Q: What does GGA-PBE give for CTiO4 [Cmmm]?
A: The formation energy is -1.0 eV per atom.

Q: What does HSEsol give for NaFeAsO4 [Pnma] (remark: not the ground state)?
A: The net magnetic moment is 0.6 μB per atom.